Formula, Space group, Case, Method, Remark, Result
In1 Mo2 O8 Tl1, #164, -, DFT-PBEsol, -, volume 18.3 Å³ per atom
Al2 C4 Mo1 Ti5, #156, -, SevenNet-l3i5 (machine-learned potential), -, elastic constant C44 75.89 GPa; Poisson's ratio (Hill average) 0.273; longitudinal speed of sound in a polycrystal 7.693 km/s; transverse speed of sound in a polycrystal 4.298 km/s; elastic Debye temperature 609.5 K
F6 Li1 Rb1 Zn1, #149, under uniaxial strain of -0.75% in the [0001] direction, DFT-PBEsol, -, lowest optical phonon at the zone centre (negative if imaginary) 62.04 cm⁻¹
Au4 Hf1 Mg2 Sc1 Sr2, #21, -, r2SCAN+rVV10, doubtful: it includes the strain energy of another functional's geometry, energy of formation -0.56 eV per atom
Ge1 Li2 S1 Se3 Th1, #6, -, hybrid DFT (HSE06), doubtful: the cell and its end members may not have kept one structure, energy of mixing from Li2ThGeSe4 and Li2ThGeS4 in the P2/m structure -9.019 meV/atom
Zr2VSi2, P4/mbm, on the lattice of Nb2VSi2, hybrid DFT (HSE06), -, computed band gap 0.00 eV
RhTi3, Pm-3m, on the lattice of RhAl3, DFT (r2SCAN), -, density of states within about 0.2 eV of the Fermi level 1.502 states/eV per atom; mean Fermi velocity 2.957 10⁵ m/s
Li1 Rb1 S1, #129, -, DFT-PBEsol, -, computed smallest direct gap 2.913 eV
Ba1 Ca1 F1 Sb1, #129, -, BEEF-vdW, -, volume 30.9 Å³ per atom
Al1 Ca1 Ga2 Mg1, #119, -, MACE-MPA-0 (machine-learned potential), -, elastic constant C44 31.09 GPa; Poisson's ratio (Hill average) 0.253; longitudinal speed of sound in a polycrystal 4.944 km/s; transverse speed of sound in a polycrystal 2.842 km/s; elastic Debye temperature 338.4 K
YZr4O9, P1, at 2.5 GPa, DFT (r2SCAN), -, lattice constant a 5.176 Å; lattice constant b 6.020 Å; lattice constant c 6.293 Å; density 5.870 g/cm³; mean distance to the nearest neighbour 2.102 Å; shortest distance from O to its first shell of neighbours 2.032 Å
Ba1 Bi1 K1 O6 W1, #216, -, DFT (r2SCAN), -, volume 15.4 Å³ per atom
Ni3In, Pm-3m, +1% uniaxial strain along [110], DFT (LDA), -, density of states within about 0.2 eV of the Fermi level 1.199 states/eV per atom; mean Fermi velocity 2.108 10⁵ m/s; spin polarisation near the Fermi level -35.90 %; largest spin moment on one atom 0.207 μB
Ba1 Ca1 H1 Sb1, #187, -, hybrid DFT (HSE06), -, lattice constant a 5.185 Å; lattice constant c 4.906 Å; density 4.365 g/cm³; mean distance to the nearest neighbour 2.723 Å; mean distance from Sb to its 3 nearest neighbours 2.993 Å
Ir3 La1 Zn2, #191, -, WC, -, density of states within about 0.2 eV of the Fermi level 0.831 states/eV per atom
As1 Ca4 O1 P1, #107, -, DFT-PBEsol, -, mean electron mass 0.27 electron masses